CoPdO₃ (No. 148), V_{Pd}× center, vs. pure elements, 40 atoms/cell; SCAN+rVV10 (remark: doubtful: it includes the strain energy of another functional's geometry); formation energy 0.00 eV
InSbSe₃ (No. 156), 2D slab, 2-layer stack; PET-MAD-S 1.6+D3(BJ) (machine-learned potential); cleavage energy 0.38 J/m²
Co8Al (I4/mmm), (110) surface, 10.5 Å film; DFT (r2SCAN); work function 4.36 eV
InGa3AlSb5 (Cm), (010) surface, 6.6 Å film; hybrid DFT (HSE06); calculated smallest direct gap 0.806 eV